DFT results

| compound | space group | functional | result |
|---|---|---|---|
| SrWMnP2 | No. 119 | DFT (r2SCAN) | average interband ε₂ between 800 and 2500 nm 19 |
| YbAuSb | No. 186 | DFT (r2SCAN) | modulus of rigidity (G) 25.6 GPa; Young's modulus 68.2 GPa; negative ratio of transverse to axial strain 0.33; D_calc 11.3 g/cm3; bulk modulus under hydrostatic loading 63.2 GPa; universal anisotropy index (5G_V/GR + KV/KR − 6) 0.97 |